Computed values

interstitial C solute at the 48.9° asymmetric Σ51 GB, (1 -4 0)/(-10 -2 7), in bcc Mo, position 10 in the MLIP stability order of 123 sites (most stable = 1), coverage of 0.81 solute atoms per nm² by r²SCAN (remark: not checked against measurements; the solute changed the boundary's structure) => solute energy relative to that at its most favourable site in bulk Mo (negative values indicate a segregation tendency) -2.00 eV